Q: What does PBEsol on r2SCAN geometries give for the recoil ejection of Cl from the surface of Cl-modified Si(100) (5.1 Cl atoms/nm² added to the clean p(2×2) buckled-dimer surface) (outermost Cl atom with 1 Cl-Si bond to the surface, recoil along the outward surface normal, 1.18 nm² cell, 0 K) (remark: the same calculation in r2SCAN missed its lab check on differences between elements' cohesive energies)?
A: The single-point removal energy of neutral Cl with no geometry optimization is 4.33 eV.